| compound | system | theory | remark | bonded O–S distance [Å] | adsorbate–surface O–Ti bond length [Å] | height above the topmost non-hydrogen atom of the adsorbate-free surface [Å] |
|---|---|---|---|---|---|---|
| bare, unpassivated (100) TiN | O atom (bonded to S, and to Ti of the surface) of intact adsorbed SOCl2, coverage 0.86 per nm² | r²SCAN+rVV10 | partly dissociated, with a bond stretched by over 18%; at best metastable, as a reacted form is lower | 1.55 | 1.96 | 2.0 |